{"formula": "monoclinic Ti5TaC5(010) slab", "sg": "C2/m", "case": "Ti5TaC5-terminated, with Ti5TaC5 beneath", "xc": "r²SCAN", "surface energy [J/m2]": 1.8}
{"formula": "ScRe2O6", "sg": "P21/c", "case": "(11-1) surface, ending in O over 2 O", "xc": "r²SCAN", "surface energy [J/m2]": 1.5}
{"formula": "monoclinic TaMo5(100) slab", "sg": "C2/m", "case": "terminated by 2 Mo, with TaMo beneath", "xc": "r²SCAN", "surface energy [J/m2]": 3.6}
{"formula": "tetragonal copper aluminum telluride(110) slab", "sg": "I-42d", "case": "CuAlTe2-terminated, with CuAlTe2 beneath", "xc": "r2SCAN+rVV10", "surface energy [J/m2]": 0.5}